Simulation summary

fluorinated monoclinic HfO2(-111), with 18.3 F per nm², reaction Hf* + 4 F* + 3 Ga(NMe2)3(g) → Hf vacancy + HfF(NMe2)3(g) + 3 GaF(NMe2)2(g) at a top Hf atom (originally bonded to 6 F; already out on the surface, 6.3 Å from its lattice site), in a rebuilt form of the surface, 1.31 nm² cell
functional: ωB97M-V//r2SCAN+rVV10
remark: r2SCAN+rVV10 missed its lab check on which materials etch; the last uptake includes an O atom's return to its site; the surface has many rebuilt forms, and lower ones may exist; the surface is metastable, as it has a lower form
overall reaction energy per atom removed: 3.93 eV

(01-12) surface of GaF₃ with one extra GaF₃ unit, reaction Ga* + 3 F* + 2 HCOOH(g) → GaF(HCOO)2(g) + 2 HF(g) at the added Ga atom (originally bonded to 6 F), 2.01 nm² cell
functional: HSE06-D3(BJ)//r2SCAN+rVV10
remark: r2SCAN+rVV10 missed its lab check on which materials etch
overall reaction energy per atom removed: 1.95 eV

β-ZrF₄(100) with one ZrF₄ adunit, reaction Zr* + 4 F* + NMe3(g) → ZrF4(NMe3)(g) at the added Zr atom (originally bonded to 6 F), 1.54 nm² cell
functional: ωB97M-V//r2SCAN+rVV10
remark: not checked against measurements
overall reaction energy per atom removed: 0.82 eV

YF3(010), reaction Y* + 3 F* + 2 HBr(g) → Y vacancy + YFBr2(g) + 2 HF(g) at a top Y atom (originally bonded to 8 F), 1.66 nm² cell
functional: RPBE//r2SCAN+rVV10
remark: r2SCAN+rVV10 missed its lab check on which materials etch
overall reaction energy per atom removed: 3.58 eV

MgF₂(110) surface, reaction Mg* + 2 F* + 2 Zn(C2H5)2(g) → Mg vacancy + Mg(C2H5)2(g) + 2 ZnF(C2H5)(g) at a top Mg atom (originally bonded to 5 F), 1.58 nm² cell
functional: HSE06-D3(BJ)//r2SCAN+rVV10
remark: r2SCAN+rVV10 missed its lab check on which materials etch
overall reaction energy per atom removed: 7.86 eV

crystalline CdF₂ (Fm-3m), etch reaction CdF2(s) + Hacac(g) → CdF(acac)(g) + HF(g)
functional: rev-vdW-DF2//r2SCAN+rVV10
remark: only r2SCAN+rVV10 has a lab check's verdict
overall reaction energy per atom removed: 2.30 eV

crystalline NiF₂ (P42/mnm), etch reaction NiF2(s) + 2 H(Me2amd)(g) → Ni(Me2amd)2(g) + 2 HF(g) (Me2amd = N,N'-dimethylacetamidinate)
functional: r2SCAN+rVV10
overall reaction energy per atom removed: 2.71 eV

fivefold site of FeF₃(01-12), reaction Fe* + 3 F* + 3 Hhfac(g) → Fe vacancy + Fe(hfac)3(g) + 3 HF(g) at a top Fe atom (originally bonded to 5 F), 1.33 nm² cell
functional: RPBE//r2SCAN+rVV10
remark: r2SCAN+rVV10 missed its lab check on which materials etch; another spin state is close in energy
overall reaction energy per atom removed: 2.11 eV

β-ZrF4(100) with one added ZrF4 unit, reaction Zr* + 4 F* + 2 CO(g) → ZrF4(CO)2(g) at the added Zr atom (originally bonded to 6 F), 1.54 nm² cell
functional: r2SCAN+rVV10
remark: not checked against measurements
overall reaction energy per atom removed: 1.41 eV

β-Ga₂O₃(010) slab with a fluorinated surface holding 11.6 F per nm², reaction Ga* + 3 F* + 2 THF(g) → Ga vacancy + GaF3(THF)2(g) at a top Ga atom (originally bonded to 3 F and 2 O), 1.37 nm² cell
functional: rev-vdW-DF2//r2SCAN+rVV10
remark: not checked against measurements; the surface is metastable, as it has a lower form
overall reaction energy per atom removed: 1.99 eV

HfOF₂ in the amorphous phase, reaction Hf* + 4 F* + 4 Zn(C2H5)2(g) → Hf vacancy + Hf(C2H5)4(g) + 4 ZnF(C2H5)(g) at a top Hf atom (originally bonded to 6 F), 1.39 nm² cell
functional: RPBE//r2SCAN+rVV10
remark: r2SCAN+rVV10 missed its lab check on which materials etch; one site of one small amorphous model
overall reaction energy per atom removed: 5.78 eV

adatom-bearing W(110), reaction W* + 3 CO(g) → W(CO)3(g) at the added W atom (originally bonded to 4 W), 1.77 nm² cell
functional: rev-vdW-DF2//r2SCAN+rVV10
remark: not checked against measurements
overall reaction energy per atom removed: 0.25 eV

crystalline ZnCl₂ (Pna21), etch reaction ZnCl2(s) + 2 pyridine(g) → ZnCl2(py)2(g) (py = pyridine)
functional: r2SCAN+rVV10
overall reaction energy per atom removed: -0.58 eV

bulk LaF3 (P-3c1), etch reaction LaF3(s) + 3 CH3SH(g) → La(SCH3)3(g) + 3 HF(g)
functional: rev-vdW-DF2//r2SCAN+rVV10
remark: only r2SCAN+rVV10 has a lab check's verdict
overall reaction energy per atom removed: 6.74 eV

solid Ni (Fm-3m), etch reaction Ni(s) + Htfac(g) → Ni(tfac)(g) + 0.5 H2(g) (tfac = trifluoroacetylacetonate)
functional: RPBE//r2SCAN+rVV10
remark: only r2SCAN+rVV10 has a lab check's verdict
overall reaction energy per atom removed: 2.09 eV

crystalline CuCl (F-43m), etch reaction CuCl(s) + HCOOH(g) → Cu(HCOO)(g) + HCl(g)
functional: rev-vdW-DF2//r2SCAN+rVV10
remark: only r2SCAN+rVV10 has a lab check's verdict
overall reaction energy per atom removed: 2.91 eV

bare α-Fe2O3(01-12), reaction Fe* + 3 Hhfac(g) → Fe vacancy holding 3 H + Fe(hfac)3(g) at a top Fe atom (originally bonded to 5 O), 1.35 nm² cell
functional: HSE06-D3(BJ)//r2SCAN+rVV10
remark: r2SCAN+rVV10 missed its lab check on which materials etch; another spin state is close in energy
overall reaction energy per atom removed: -1.92 eV

crystalline ScF₃ (Pm-3m), etch reaction ScF3(s) + 2 THF(g) → ScF3(THF)2(g)
functional: r2SCAN+rVV10
overall reaction energy per atom removed: 1.21 eV

chlorinated m-HfO₂(-111) with 9.2 Cl/nm², reaction Hf* + 4 Cl* + 3 Htfac(g) → Hf vacancy + HfCl(tfac)3(g) + 3 HCl(g) (tfac = trifluoroacetylacetonate) at a top Hf atom (originally bonded to 4 O and 3 Cl), 1.31 nm² cell
functional: RPBE//r2SCAN+rVV10
remark: r2SCAN+rVV10 missed its lab check on which materials etch; includes the strain of a crowded layer; may include a rearrangement of the surface
overall reaction energy per atom removed: -2.16 eV

clean bixbyite Y₂O₃(111), reaction Y* + 3 HCl(g) + N2H4(g) → Y vacancy holding 3 H + YCl3(N2H4)(g) at a top Y atom (originally bonded to 5 O), 1.94 nm² cell
functional: ωB97M-V//r2SCAN+rVV10
remark: not checked against measurements
overall reaction energy per atom removed: -1.60 eV

α-AlF₃(01-12) at the hexacoordinated surface site, reaction Al* + 3 F* + 2 CH3COOH(g) → Al vacancy + AlF(CH3COO)2(g) + 2 HF(g) at a top Al atom (originally bonded to 6 F), 1.92 nm² cell
functional: HSE06-D3(BJ)//r2SCAN+rVV10
remark: r2SCAN+rVV10 missed its lab check on which materials etch
overall reaction energy per atom removed: 4.86 eV

crystalline SnF₄ (I4/mmm), etch reaction SnF4(s) + 3 HI(g) → SnFI3(g) + 3 HF(g)
functional: ωB97M-V//r2SCAN+rVV10
remark: only r2SCAN+rVV10 has a lab check's verdict
overall reaction energy per atom removed: -0.04 eV

LiF(100), reaction Li* + F* + CH3SH(g) → Li vacancy + Li(SCH3)(g) + HF(g) at a top Li atom (originally bonded to 5 F), 1.18 nm² cell
functional: r2SCAN+rVV10
remark: this method missed its lab check on which materials etch
overall reaction energy per atom removed: 4.97 eV

crystalline CuCl₂ (C2/m), etch reaction CuCl2(s) + CNCH3(g) → CuCl2(CNCH3)(g)
functional: r2SCAN+rVV10
overall reaction energy per atom removed: 0.59 eV

crystalline InF₃ (R-3c), etch reaction InF3(s) + 3 Hacnac(g) → In(acnac)3(g) + 3 HF(g) (acnac = 4-iminopent-2-en-2-olate)
functional: HSE06-D3(BJ)//r2SCAN+rVV10
remark: only r2SCAN+rVV10 has a lab check's verdict
overall reaction energy per atom removed: 2.13 eV

LaCl3(10-10), reaction La* + 3 Cl* + 3 iPrOH(g) → La vacancy + La(OiPr)3(g) + 3 HCl(g) at a top La atom (originally bonded to 8 Cl), 1.96 nm² cell
functional: ωB97M-V//r2SCAN+rVV10
remark: r2SCAN+rVV10 missed its lab check on which materials etch
overall reaction energy per atom removed: 7.21 eV

uncovered (110) surface of SnO₂ in the rutile structure, reaction Sn* + 4 CH3SH(g) → Sn vacancy holding 4 H + Sn(SCH3)4(g) at a top Sn atom (originally bonded to 5 O), 1.29 nm² cell
functional: ωB97M-V//r2SCAN+rVV10
remark: r2SCAN+rVV10 missed its lab check on which materials etch; sensitive to the slab's thickness
overall reaction energy per atom removed: -2.18 eV

fluorinated α-Al2O3(0001), with 15.3 F per nm², reaction Al* + 3 F* + 2 CH3SH(g) → Al vacancy + AlF(SCH3)2(g) + 2 HF(g) at a top Al atom (originally bonded to 3 O and 3 F), 1.37 nm² cell
functional: HSE06-D3(BJ)//r2SCAN+rVV10
remark: r2SCAN+rVV10 missed its lab check on which materials etch
overall reaction energy per atom removed: 5.90 eV

β-PbF₂(111) slab, reaction Pb* + 2 F* + 2 pyridine(g) → Pb vacancy + PbF2(py)2(g) (py = pyridine) at a top Pb atom (originally bonded to 7 F), 1.35 nm² cell
functional: RPBE//r2SCAN+rVV10
remark: not checked against measurements; the vacancy's form may be peculiar to r2SCAN+rVV10
overall reaction energy per atom removed: 2.12 eV

fivefold site of CrF₃(01-12), reaction Cr* + 3 F* + SiCl4(g) → Cr vacancy + CrF2Cl(g) + SiFCl3(g) at a top Cr atom (originally bonded to 5 F), 1.27 nm² cell
functional: r2SCAN+rVV10
remark: this method missed its lab check on which materials etch; includes a rearrangement of the surface
overall reaction energy per atom removed: 5.55 eV

crystalline MnCl₂ (R-3m), etch reaction MnCl2(s) + 2 PF3(g) → MnCl2(PF3)2(g)
functional: HSE06-D3(BJ)//r2SCAN+rVV10
remark: only r2SCAN+rVV10 has a lab check's verdict
overall reaction energy per atom removed: 1.77 eV

bulk CaO (Fm-3m), etch reaction CaO(s) + 2 Htfac(g) → Ca(tfac)2(g) + H2O(g) (tfac = trifluoroacetylacetonate)
functional: ωB97M-V//r2SCAN+rVV10
remark: only r2SCAN+rVV10 has a lab check's verdict
overall reaction energy per atom removed: -0.06 eV